Simulation summary

Compound & Case & Theory & Remark & Optical mass m$_{opt}$ with the acceptors replaced by host atoms and jellium at the same hole count [mₑ] & Unscreened plasma energy of the pristine host with as many holes and a uniform compensating background charge [eV] \\
\hline
2H-WSe2 (P63/mmc) with Nb on 12.5% of the W sites (2.0×10²¹ cm⁻³) & bulk layered crystal, periodic array of neutral dopants, at the undoped r2SCAN+rVV10 lattice, no spin-orbit coupling & HSE06 on r²SCAN+rVV10 geometries & this method missed its lab check; the sampled k-points may miss some valleys & 0.798 & 1.87 \\
Ta-substituted 2H-MoTe$_2$ (P63/mmc, 12.5% of the Mo sublattice, 1.6×10²¹ dopants/cm³) & bulk layered compound, periodic impurities in the neutral charge state, lattice vectors from r2SCAN+rVV10 before doping, SOC off & r²SCAN on r²SCAN+rVV10 geometries & the same calculation in HSE06 missed its lab check; the sampled k-points may miss some valleys & 1.44 & 1.25 \\